DFT (LDA) predicts that Ti3Pd (Pm-3n) has a density of states within about 0.2 eV of the Fermi level of 1.283 states/eV per atom.

rVV10 gives TaNi2B2 (tantalum nickel boride) (I4/mmm) a density of states within about 0.2 eV of the Fermi level of 0.597 states/eV per atom.

r²SCAN+SOC gives ordered Ba0.5Sr0.5CuZn (P-3m1) (remark: doubtful) a density of states within about 0.2 eV of the Fermi level of 0.577 states/eV per atom.

vdW-DF-cx gives tungsten oxytribromide (WOBr3) (C2/m) (uniaxially strained by +2% along [100]) a density of states within about 0.2 eV of the Fermi level of 0.986 states/eV per atom, an energy relative to the unstrained cell of 0.679 meV/atom and a uniaxial stress, positive in tension of 0.395 GPa.

DFT-PBEsol gives BaAg3In intermetallic (I4mm) a density of states within about 0.2 eV of the Fermi level of 0.459 states/eV per atom.

DFT (LDA) predicts that HfSnS2Se2 (Cm) (uniaxial strain ∥ [001]: -4.5%, transverse dimensions constant) has a density of states within about 0.2 eV of the Fermi level of 0.173 states/eV per atom.

DFT (r2SCAN) predicts that TaMoW2 intermetallic (Fm-3m) has a density of states within about 0.2 eV of the Fermi level of 0.389 states/eV per atom, a shear modulus (Hill average) of 119.1 GPa, a Young's modulus (Hill average) of 312.9 GPa, an elastic constant C11 of 472.4 GPa, an elastic constant C12 of 182.5 GPa and an elastic constant C44 of 104.5 GPa.

vdW-DF3-opt1 predicts that Mg3AgGa2Al3 (P-62m) has a density of states within about 0.2 eV of the Fermi level of 0.339 states/eV per atom.

TM gives GaSn intermetallic (C2/m) a density of states within about 0.2 eV of the Fermi level of 0.466 states/eV per atom.

LDA+SOC predicts that Mo3Ru intermetallic (P4/mmm) (keeping the Ta3Ru lattice) has a density of states within about 0.2 eV of the Fermi level of 1.312 states/eV per atom and a mean Fermi velocity of 2.984 10⁵ m/s.

DFT-PBEsol gives Ag4SnBi intermetallic (P4/mmm) a density of states within about 0.2 eV of the Fermi level of 0.368 states/eV per atom, an elastic constant C11 of 68.02 GPa, an elastic constant C12 of 106.8 GPa, an elastic constant C13 of 83.18 GPa, an elastic constant C33 of 95.64 GPa and an elastic constant C44 of 25.74 GPa.

hybrid DFT (HSE06) predicts that Eu2Ag2Al intermetallic (Immm) has a density of states within about 0.2 eV of the Fermi level of 0.465 states/eV per atom, a spin polarisation near the Fermi level of -6.17 % and a largest spin moment on one atom of 7.021 μB.